BaHfIr6Si4 (#191) | MACE-MPA-0 (machine-learned potential) | ΔEf -0.57 eV atom⁻¹
In3GaP4 (P-43m) | PBE+D3 | ΔEf -0.28 eV atom⁻¹
Sc2InGaO6 (#187) | TPSS | ΔEf -2.60 eV atom⁻¹
InGa2PAs2 (#156) | PET-OMat-S (machine-learned potential) | ΔEf -0.28 eV atom⁻¹
Gd2IrSi3 (#191) | PBE+U | ΔEf -0.89 eV atom⁻¹
monoclinic zirconium(IV) oxide | DFT-LDA | ΔEf -3.95 eV atom⁻¹ [experimental value: formation enthalpy -261.5 kcal/mol (monoclinic, 298 K)]
Zr10Sn7 (#162) | SCAN (remark: doubtful: it includes the strain energy of another functional's geometry) | ΔEf -0.69 eV atom⁻¹
GaAl2B3Sb6 (#156) | PBEsol+D3(BJ) (remark: doubtful: it includes the strain energy of another functional's geometry) | ΔEf 0.35 eV atom⁻¹
SnCuO2 (P4mm) | PBEsol+D3(BJ) (remark: doubtful: it includes the strain energy of another functional's geometry) | ΔEf -0.80 eV atom⁻¹
Sn4SSe3 (#9) | r2SCAN+rVV10 (remark: doubtful: the k-mesh, or the interpolation on it, may be too coarse) | ΔEf -0.49 eV atom⁻¹
Rh5Ni (P-6m2) | GGA-PBEsol | ΔEf 0.07 eV atom⁻¹
V13Fe8Al9 (#160) | GGA-PBE | ΔEf -0.25 eV atom⁻¹
PbSrHfTiO6 (F-43m) | GGA-PBE | ΔEf -2.85 eV atom⁻¹
TaWMo2Se8 (#156) | DFT-LDA (remark: doubtful: it includes the strain energy of another functional's geometry) | ΔEf -0.70 eV atom⁻¹
Ga2AlN2P (P3m1) | WC (remark: doubtful: it includes the strain energy of another functional's geometry) | ΔEf -0.64 eV atom⁻¹
Cs2TlBiI6 (#225) | SevenNet-l3i5 (machine-learned potential) | ΔEf -1.07 eV atom⁻¹